Simulation summary

- SnGeSiO6 (#149): r²SCAN density of states effective mass for electrons 0.29 m_e, N_C (300 K) 3.9e+18 cm⁻³, CB1–CB2 separation 4.74 eV, effective mass of a hole (m*_h) 3.4 m_e, m*_DOS,h 12 m_e, effective valence band density of states (300 K) 1e+21 cm⁻³
- Fr5HI4 (#79): r2SCAN+rVV10 ⟨q_Bader⟩(Fr) 0.81 e, ⟨q_Bader⟩(H) -0.77 e, ⟨q_Bader⟩(I) -0.82 e
- Ga2Ni5Sb (#139): r²SCAN free-carrier plasma frequency 3.93 eV, Fermi-surface rms average of v_F 4.00 ×10⁵ m/s, ρ_0λ product 13.8 ×10⁻¹⁶ Ω m², ω_p,min 3.32 eV, largest principal plasma frequency 4.20 eV, resistivity scaling figure of merit ρλ for the best axis 12.1 ×10⁻¹⁶ Ω m²
- PtRhMg2 (#123): r²SCAN ⟨q_Bader⟩(Mg) 1.61 e, ⟨q_Bader⟩(Rh) -1.41 e, ⟨q_Bader⟩(Pt) -1.81 e